{"formula": "MgB4", "sg": "Pnma", "xc": "r2SCAN+SOC", "remark": "The undoped crystal's own electrons and holes change the coefficient by 10 μV/K or more up to 10¹⁸ per cm³ at 600 K and up to 10¹⁹ at 900 K, and the second set's often at heavier doping and lower temperature too. Those values hang on the gap, and on giving electrons and holes the same relaxation time. r2SCAN usually makes a gap too narrow. HSE06 gives these bands a gap of 0.67 eV", "undoped conductivity over relaxation time (a, 300 K) [×10¹⁸ per Ω m s]": 0.00087, "undoped conductivity over relaxation time (a, 600 K) [×10¹⁸ per Ω m s]": 0.15, "undoped conductivity over relaxation time (a, 900 K) [×10¹⁸ per Ω m s]": 1.0, "undoped conductivity over relaxation time (b, 300 K) [×10¹⁸ per Ω m s]": 0.00054, "undoped conductivity over relaxation time (b, 600 K) [×10¹⁸ per Ω m s]": 0.11, "undoped conductivity over relaxation time (b, 900 K) [×10¹⁸ per Ω m s]": 0.84}
{"formula": "SnBi₂Se₄", "sg": "R3̄m", "xc": "HSE06+SOC", "undoped conductivity over relaxation time (a, 300 K) [×10¹⁸ per Ω m s]": 0.028, "undoped conductivity over relaxation time (a, 600 K) [×10¹⁸ per Ω m s]": 0.72, "undoped conductivity over relaxation time (a, 900 K) [×10¹⁸ per Ω m s]": 2.6, "undoped conductivity over relaxation time (c, 300 K) [×10¹⁸ per Ω m s]": 0.015, "undoped conductivity over relaxation time (c, 600 K) [×10¹⁸ per Ω m s]": 0.36, "undoped conductivity over relaxation time (c, 900 K) [×10¹⁸ per Ω m s]": 1.2}
{"formula": "ScCuAs₂O₇", "sg": "C2", "xc": "r2SCAN+SOC", "remark": "The undoped crystal's own electrons and holes change the coefficient by 10 μV/K or more up to 10¹⁹ per cm³ at 600 K and up to 10²⁰ at 900 K, and the second set's often at heavier doping and lower temperature too. Those values, of which some even have their sign reversed, hang on the gap, and on giving electrons and holes the same relaxation time. r2SCAN usually makes a gap too narrow. HSE06 gives these bands a gap of 2.11 eV; The holes are so heavy that they may hop rather than move in bands, which the calculation assumes", "undoped conductivity over relaxation time (best conducting, 600 K) [×10¹⁸ per Ω m s]": 0.072, "undoped conductivity over relaxation time (best conducting, 900 K) [×10¹⁸ per Ω m s]": 0.70, "undoped conductivity over relaxation time (second, 600 K) [×10¹⁸ per Ω m s]": 0.058, "undoped conductivity over relaxation time (second, 900 K) [×10¹⁸ per Ω m s]": 0.57, "undoped conductivity over relaxation time (third, 600 K) [×10¹⁸ per Ω m s]": 0.054, "undoped conductivity over relaxation time (third, 900 K) [×10¹⁸ per Ω m s]": 0.52}
{"formula": "Ba3In2O5Se", "sg": "P4/mmm", "xc": "HSE06+SOC", "undoped conductivity over relaxation time (a, 900 K) [×10¹⁸ per Ω m s]": 0.0019, "undoped conductivity over relaxation time (c, 900 K) [×10¹⁸ per Ω m s]": 0.0016}